Calculated properties

HSE run on P2 Sr1(0 0 1) surface (space group No. 14), 5.9 Å thick (remark: doubtful: it includes the strain energy of another functional's geometry) finished: surface energy = 0.56 J/m²
r²SCAN run on PbSn2S3 (space group P-1), neutral Sn-on-Pb antisite, 36-atom cell, from the pure elements finished: formation energy = 0.23 eV
GGA-PBEsol run on Mo4 Nb1 Ta4 (space group No. 44) finished: formation energy = -0.15 eV per atom
DFT-LDA run on Bi3 Ca5 (space group No. 193), substitutional germanium impurity at the bismuth site, substitution level 1/12 (remark: doubtful: it includes the strain energy of another functional's geometry) finished: substitution energy = 0.82 eV
HSE run on H6 K1 Ru1 Y1 (space group No. 216), substitutional strontium impurity at the potassium site, substitution level 1/8 finished: calculated widest gap near the Fermi level = 3.533 eV, calculated gap between filled and empty levels = 0.000 eV
HLE16 run on Ca1 O3 Sr2(10-10) surface (space group No. 164), 9.2 Å thick finished: ionization potential = 3.73 eV
r²SCAN run on Ba2SrO3 (space group Fddd), N substituting for O (site 1 of 2), 1 in 12 finished: lattice constant a = 7.732 Å, lattice constant b = 10.74 Å, lattice constant c = 23.16 Å, mean distance from the doped site to its 6 nearest neighbours = 2.759 Å, change in volume per atom = 0.787 %
r²SCAN run on Al1 In1 Mg6 Sr1 (space group No. 99) finished: bulk modulus = 40 GPa
GGA-PBEsol run on Rh5NiIn6 (space group P2/m) finished: volume = 16.0 Å³ per atom
r²SCAN run on Al3 Mo2 V2(0001) surface (space group No. 166), 12.3 Å thick finished: work function = 4.38 eV
HSE run on La1 Ru1(11-20) surface (space group No. 194), 9.7 Å thick (remark: doubtful) finished: density of states within about 0.2 eV of the Fermi level = 0.479 states/eV per atom
PBEsol+U run on C6 Cs2 Fe1 N6 Ni1 (space group No. 225) finished: largest spin moment on one atom = 1.817 μB
PET-OMat-S (machine-learned potential) run on As4 Nb3 Se4 Ta1 (space group No. 5) finished: formation energy = -0.60 eV per atom
GGA-PBEsol run on Au2 Sc1 Sr1 Zn2 (space group No. 12) finished: density of states within about 0.4 eV of the Fermi level = 0.700 states/eV per atom, shear modulus (Hill average) = 19.31 GPa, Young's modulus (Hill average) = 53.00 GPa, Poisson's ratio (Hill average) = 0.372, longitudinal speed of sound in a polycrystal = 3.303 km/s, transverse speed of sound in a polycrystal = 1.491 km/s
HSE run on Mg1 Ni5 P2 (space group No. 71) finished: calculated band gap = 0.00 eV
r²SCAN run on CdIn2S2Se2 (space group C2), neutral In vacancy (site 1 of 2), 35-atom cell, from the pure elements finished: formation energy = 5.48 eV